crystal, space group, system, functional, remark, calculated E_gap [eV], measured
WHfMoO6, P1, -, LDA, not the ground state, 0.00, -
monoclinic nickel tungstate, "P2/c, no. 13", under biaxial strain of -1.5% in the (100) plane, HSE06, not the ground state, 3.58, "unstrained NiWO4 (wolframite, P2/c): band gap = 2.97 eV"